Calculated properties

- Ti13Sn8N7 (space group No. 160): r²SCAN cell volume per atom 14.9 A^3/atom
- Cd11Zn4AlPTe15 (space group No. 8): HSEsol cell volume per atom 31.4 A^3/atom
- Y2HgSe2S2 (space group P-3m1): r2SCAN+rVV10 cell volume per atom 28.6 A^3/atom
- Y6ZrN6F2 (space group R-3m): r²SCAN cell volume per atom 14.1 A^3/atom
- CuZr2N2S2 (space group No. 10), ISPIN = 1: r²SCAN cell volume per atom 15.5 A^3/atom
- Bi3V2Br4 (space group No. 2): r2SCAN+rVV10 cell volume per atom 31.9 A^3/atom